Calculated properties

Q: What does DD-r2SCAN give for a Ge vacancy (V_Ge) in zinc-blende Si0.5Ge0.5 (space group F-43m) (ordered alloy, total magnetic moment 2 μB for q = -2 and 1 μB for q = -3) (remark: the same atoms are lower as another defect; the spin is unsure; it has rearranged away from the named sites)?
A: The (-2/-3) defect level above the top of the valence band is 0.42 eV and the (-2/-3) defect level below the bottom of the conduction band is 0.68 eV.

Task: estimate the DD-r2SCAN result for the C interstitial (C_i) in diamond-cubic germanium (space group Fd-3m) (ground-state configuration in each charge state) (remark: the spin is unsure).
Answer: (+1/0) defect level above the top of the valence band 0.26 eV, shift per unit pressure of the (+1/0) defect level measured from the valence band edge, ET − EV -10 meV/GPa and rate of change with pressure of EC − ET for the (+1/0) level 59 meV/GPa

Task: estimate the DFT (r2SCAN) result for an As-for-O substitution (As_O) in m-hafnium dioxide (3-coordinate O site, mean O–Hf bond length 2.08 Å, spin-only moments 0 μB (charge +3) and 1 μB (charge +2), charge +3 in a higher-lying local minimum) (remark: it has rearranged away from the named sites; one charge is never the lowest (negative U); this method missed its lab check).
Answer: (+3/+2) defect level above the top of the valence band 1.78 eV and (+3/+2) defect level below the bottom of the conduction band 2.81 eV

Q: What does G0W0 from r2SCAN + r2SCAN relaxation energies give for an As-for-O substitution (As_O) in zircon (ZrSiO4) (remark: the host's gap may be too narrow; not converged with the cell's size; not checked against measurements)?
A: The (+1/0) defect level above the top of the valence band is 3.67 eV and the (0/-1) defect level above the top of the valence band is 4.48 eV.

Q: What does hybrid DFT (HSE06) give for P on S's site in free-standing monolayer PdS2 (pentagonal) (remark: a charge is only barely stable; such values missed their lab check)?
A: The (+1/0) defect level above the top of the valence band is 0.10 eV, the (+1/0) defect level below the bottom of the conduction band is 2.09 eV and the ε(+1/0) − E_vac is -6.11 eV.

Q: What does G0W0 from r2SCAN + r2SCAN+rVV10 relaxation energies give for a F-for-S substitution (F_S) in 3R-molybdenum(IV) sulfide (Wyckoff 3a site, 3-fold coordinated by Mo, mean neighbour distance 2.40 Å) (remark: not converged with the cell's size; not checked against measurements)?
A: The (+1/0) defect level above the top of the valence band is 0.62 eV.

Q: What does DD-RSH-CAM give for a Ge-for-Al substitution (Ge_Al) in Al7BN8 (space group Cm) (ordered alloy, Wyckoff position 4b, coordinated by 4 N at an average distance of 1.88 Å) (remark: a charge may not be stable; the carriers may be the host's own; this method missed its lab check)?
A: The (-1/-2) defect level above the top of the valence band is 5.63 eV and the (-1/-2) defect level below the bottom of the conduction band is 0.28 eV.

Q: What does DFT (r2SCAN) give for a native Si interstitial (Si_i) in 4H-carborundum (total magnetization (μB): 0 for q = +4, 1 for q = +3, metastable minimum for q = +3) (remark: one charge is never the lowest (negative U); an unsure charge correction; this method missed its lab check)?
A: The (+4/+3) defect level above the top of the valence band is 1.33 eV and the (+4/+3) defect level below the bottom of the conduction band is 1.28 eV.

Q: What does hybrid DFT (HSE06) give for a Ti-for-Zr substitution (Ti_Zr) in monoclinic zirconium oxide (space group P2_1/c) (remark: less sure for a partly filled d or f shell; a charge may not be stable; the host's gap may be too narrow; this method missed its lab check)?
A: The (-1/-2) defect level above the top of the valence band is 5.15 eV and the (-1/-2) defect level below the bottom of the conduction band is 0.11 eV.

Q: What does G0W0 from r2SCAN + r2SCAN relaxation energies give for the Ru interstitial (Ru_i) in sinoite (disilicon dinitride oxide) (remark: a lower state may be missing; less sure for a partly filled d or f shell; a charge may not be stable; an unsure finite-size correction; the carriers may be the host's own; the host's gap may be too narrow; not converged with the cell's size; not checked against measurements)?
A: The (-2/-3) defect level above the top of the valence band is 7.21 eV.

Q: What does r2SCAN+rVV10 with HSE06 band edges give for the Zn interstitial (Zn_i) in zinc-blende aluminium antimonide (remark: a lower state may be missing; spin-orbit coupling matters here, and is left out)?
A: The (+1/0) defect level above the top of the valence band is 0.61 eV and the (+1/0) defect level below the bottom of the conduction band is 1.15 eV.

Q: What does hybrid DFT (HSE06) give for substitutional N at the Se site in a freestanding 2H-WSe2 monolayer under a compressive biaxial strain of 2% (remark: the carrier is lower when delocalised; such values missed their lab check)?
A: The (+1/0) defect level above the top of the valence band is -0.32 eV, the (+1/0) defect level below the bottom of the conduction band is 2.47 eV and the ε(+1/0) − E_vac is -5.72 eV.

Task: estimate the hybrid DFT (HSE06) result for Pd_S in free-standing monolayer 1T-SnS2 (remark: such values missed their lab check).
Answer: (+1/0) defect level above the top of the valence band 0.77 eV, (+1/0) defect level below the bottom of the conduction band 1.75 eV, ε(+1/0) − E_vac -6.67 eV, (0/-1) defect level above the top of the valence band 2.73 eV, (0/-1) defect level below the bottom of the conduction band -0.21 eV and ε(0/-1) − E_vac -4.71 eV

Task: estimate the r2SCAN with HSE06 band edges result for Sn on Ta's site in Ta3N5 (space group Cmcm) (on the 8f site with 6 N neighbours at a mean 2.09 Å) (remark: this method missed its lab check).
Answer: (+3/-1) defect level above the top of the valence band 0.46 eV and (+3/-1) defect level below the bottom of the conduction band 1.81 eV

Q: What does HSE06 on r2SCAN geometries give for an extra Pb atom in hydrogenated amorphous silicon carbonitride (SiCN:H) with 39% H (mean over cells' lowest sites) (remark: not checked against measurements; the glass is a bond-switching model)?
A: The (+2/0) defect level above the top of the valence band is 1.48 eV.

Q: What does DD-RSH-CAM give for a N-for-Se substitution (N_Se) in 2H-molybdenum(IV) selenide (space group P6_3/mmc) (remark: may be too deep; this method missed its lab check)?
A: The (0/-1) defect level above the top of the valence band is 0.50 eV and the (0/-1) defect level below the bottom of the conduction band is 0.89 eV.